Simulation summary

Within LC-ωPBE-D3(BJ)/SMD//B3LYP-D4, the rupture of the Si–N linkage of Si(NHSiH₃)(NH₂)₂-NHSiH₃, a molecular model of silicon nitride, by F⁻ together with NH₄⁺ in aqueous medium (with 3 extra water molecules treated explicitly, 1 mol L⁻¹ preassembled etchant, via an associative pathway) (remark: this method missed its lab check; the change with temperature is unreliable; probably overstates the barrier, as another protonated group would leave first; ωB97M-V's Si-N barriers are far below those from measured etch rates) is found to have a base-10 logarithm of the per-bond Eyring rate in s⁻¹ at 80 °C and a pre-associated etchant concentration of 1 mol L⁻¹ of 4.0.

the acid hydrolysis of the Si–Cl bond in Si(SiH₃)₃–Cl (a cluster model of halogen-etched silicon) by H₃O⁺ in aqueous solution (etchant at 1 mol/L, no additional explicit waters, direct adduct-free path) was studied in r2SCAN-D4/SMD//B3LYP-D4 (remark: this method missed its lab check; the change with temperature is unreliable; with so few waters the barrier may be far off), where its log10 of the reaction rate per bond in 1/s from the Eyring equation at 80 °C with 1 M etchant equals -15.4 and its log10 of the reaction rate per bond in 1/s from the Eyring equation at 160 °C with 1 M etchant equals -11.2.

Hf–O bond cleavage in Hf(OH)₃-OHf(OH)₃ (a cluster model of HfO₂) by H₃PO₄ in aqueous solution (4 additional explicit water molecules, 1 M etchant, pathway in which the metal first binds the incoming group) was studied in ωB97M-V/C-PCM//B3LYP-D4 (remark: this method missed its lab check; the change with temperature is unreliable; the metal has fewer neighbors than in many solids, so may react far more easily than its film; the metal may hold too few waters; ωB97M-V's barriers on metals are below measured ones; forms with a further bridge, which can be much lower, were left out), where its log10 of the reaction rate per bond in 1/s from the Eyring equation at 80 °C with 1 M etchant equals 4.1 and its log10 of the reaction rate per bond in 1/s from the Eyring equation at 160 °C with 1 M etchant equals 5.8.

the aqueous cleavage of the Si-O bond of Si(CH3)(OH)2-OSiH3 (a cluster model of a low-k organosilicate) by acid hydrolysis with H3O⁺ (6 further explicit waters, etchant at 1 mol/L, associative path) was studied in ωB97M-V/C-PCM//B3LYP-D4 (remark: this method missed its lab check; the change with temperature is unreliable; probably too high, as the hydronium must stay beside the bond), where its log10 of the reaction rate per bond in 1/s from the Eyring equation at 80 °C with 1 M etchant equals 0.4 and its log10 of the reaction rate per bond in 1/s from the Eyring equation at 160 °C with 1 M etchant equals 1.0.

the aqueous oxidation of the Ge-Se bond of GeH2(OH)-SeGeH3 (a cluster model of GeSe) by H2O2 (3 further explicit waters, etchant at 1 mol/L, multistep oxidation) was studied in PBE0-D3(BJ)/SMD//B3LYP-D4 (remark: this method missed its lab check; the change with temperature is unreliable; B3LYP-D4 and ωB97M-V disagree, so the saddle may be misplaced), where its log10 of the reaction rate per bond in 1/s from the Eyring equation at 80 °C with 1 M etchant equals -5.5.

aqueous-phase Si–C scission by HF in the SiF₃-C(SiH₃)₃ cluster model of SiC or SiCO (3 extra explicit H2O, [etchant] = 1 M, associative pathway) was studied in r2SCAN-D4/SMD//B3LYP-D4 (remark: this method missed its lab check; the change with temperature is unreliable), where its log10 of the reaction rate per bond in 1/s from the Eyring equation at 80 °C with 1 M etchant equals -6.1.

Sc–N bond cleavage in ScCl₂(H₂O)-NHSc(OH)₂(H₂O) (a cluster model of ScN) by HF in aqueous solution (3 additional explicit water molecules, 1 M etchant, pathway in which the metal first binds the incoming group) was studied in PBE0-D3(BJ)/SMD//B3LYP-D4 (remark: this method missed its lab check; the change with temperature is unreliable; the metal has fewer neighbors than in many solids, so may react far more easily than its film; the metal may hold too few waters; ωB97M-V's barriers on metals are below measured ones; forms with a further bridge, which can be much lower, were left out), where its log10 of the reaction rate per bond in 1/s from the Eyring equation at 80 °C with 1 M etchant equals 3.8.

Within r2SCAN-D4/SMD//B3LYP-D4, the aqueous cleavage of the Si-O bond of SiF3-OSi(OH)3 (a cluster model of SiO2) by water (helped by HF) (3 further explicit waters, etchant at 1 mol/L, associative path) (remark: this method missed its lab check; the change with temperature is unreliable; another of the molecules may react from a side branch more easily) is found to have a log10 of the reaction rate per bond in 1/s from the Eyring equation at 80 °C with 1 M etchant of 6.7.

Within ωB97M-V/C-PCM//B3LYP-D4, the aqueous cleavage of the Si-Si bond of Si(SiH3)F2-SiH3 (a cluster model of silicon) by OH⁻ (1 further explicit water, etchant at 1 mol/L, associative path) (remark: this method missed its lab check; the change with temperature is unreliable; with so few waters the barrier may be far off) is found to have a log10 of the reaction rate per bond in 1/s from the Eyring equation at 80 °C with 1 M etchant of 7.1.

Within ωB97M-V/C-PCM//B3LYP-D4, the aqueous cleavage of the Si-C bond of Si(OH)3-CH3 (a cluster model of a low-k organosilicate) by acid hydrolysis with H3O⁺ (no further explicit waters, etchant at 1 mol/L, direct path with no adduct) (remark: this method missed its lab check; the change with temperature is unreliable; a structure keeps a stray imaginary mode; with so few waters the barrier may be far off) is found to have a log10 of the reaction rate per bond in 1/s from the Eyring equation at 80 °C with 1 M etchant of -6.0 and a log10 of the reaction rate per bond in 1/s from the Eyring equation at 160 °C with 1 M etchant of -2.5.

Within LC-ωPBE-D3(BJ)/SMD//B3LYP-D4, the aqueous oxidation of the Si-Si bond of SiH(OH)-SiH2 in the ring SiH(OH)(SiH2)5 (a cluster model of amorphous silicon) by peracetic acid (3 further explicit waters, etchant at 1 mol/L, multistep oxidation) (remark: this method missed its lab check; the change with temperature is unreliable) is found to have a log10 of the reaction rate per bond in 1/s from the Eyring equation at 80 °C with 1 M etchant of -2.7.

Within LC-ωPBE-D3(BJ)/SMD//B3LYP-D4, the aqueous oxidation of the Si-Sb bond of SiH2(OH)-SbH2 (a cluster model of antimony-doped silicon) by H2O2 with NH3 (+3 explicit H2O, [preassociated etchant] = 1 M, stepwise oxidation) (remark: this method missed its lab check; the change with temperature is unreliable) is found to have a base-10 logarithm of the per-bond Eyring rate in s⁻¹ at 80 °C and a pre-associated etchant concentration of 1 mol L⁻¹ of 3.9.

Within LC-ωPBE-D3(BJ)/SMD//B3LYP-D4, the aqueous oxidation of the Si-H bond of Si(OSiH3)2(SiH3)-H (a cluster model of silicon's native oxide) by H2O2 with NH3 (3 further explicit waters, etchant at 1 mol/L, its parts already together, multistep oxidation) (remark: this method missed its lab check; the change with temperature is unreliable) is found to have a base-10 logarithm of the per-bond Eyring rate in s⁻¹ at 80 °C and a pre-associated etchant concentration of 1 mol L⁻¹ of -4.0.

neutral Zr–O bond hydrolysis in Zr(OH)₃–OZr(OH)₃ (ZrO₂ cluster model) in water (pure-water hydrolysis, 4 explicit water molecules added) was studied in LC-ωPBE-D3(BJ)/SMD//B3LYP-D4 (remark: this method missed its lab check; the change with temperature is unreliable; the metal has fewer neighbors than in many solids, so may react far more easily than its film; the metal may hold too few waters; ωB97M-V's barriers on metals are below measured ones; forms with a further bridge, which can be much lower, were left out), where its lg(k/s⁻¹) per bond from Eyring theory in pure H2O at 80 °C equals 5.3 and its lg(k/s⁻¹) per bond from Eyring theory in pure H2O at 160 °C equals 6.7.

the aqueous cleavage of the Si-O bond of SiF-O at a corner of the cube Si8O12, whose other corners bear H (a cluster model of SiO2) by F⁻ (3 extra explicit H2O, [etchant] = 1 M, associative pathway) was studied in r2SCAN-D4/SMD//B3LYP-D4 (remark: this method missed its lab check; the change with temperature is unreliable), where its log10 of the reaction rate per bond in 1/s from the Eyring equation at 80 °C with 1 M etchant equals 2.5.

Within LC-ωPBE-D3(BJ)/SMD//B3LYP-D4, the aqueous cleavage of the Si-N bond of Si(OH)2F-NHSiH3 (a cluster model of silicon nitride) by OH⁻ with N(CH3)4⁺ (3 further explicit waters, etchant at 1 mol/L, its parts already together, associative path) (remark: this method missed its lab check; the change with temperature is unreliable; ωB97M-V's Si-N barriers are far below those from measured etch rates) is found to have a base-10 logarithm of the per-bond Eyring rate in s⁻¹ at 80 °C and a pre-associated etchant concentration of 1 mol L⁻¹ of 2.6.